Simulation summary

Within r2SCAN, an O atom (bonded to 2 In and 1 Ga; 3.11 Å from the defect) at an O vacancy holding one H (charge +1; as H on metal; the missing O was bonded to 1 In, 1 Ga and 2 Zn; nearest metals Ga at 2.0 Å, Zn at 2.2 Å, Zn at 2.4 Å, In at 3.0 Å and Ga at 3.1 Å) in amorphous InGaZnO4 (remark: not checked against measurements; a learned potential made the glass; without the cell's charged background, about 0.2 eV higher per unit of positive charge; with the core hole its sign may differ) is found to have an initial-state O 1s binding-energy shift (relative to its element's mean in the defect-free film) of -0.25 eV and an initial-state O 1s binding-energy shift (relative to the same atom without the defect) of 0.01 eV.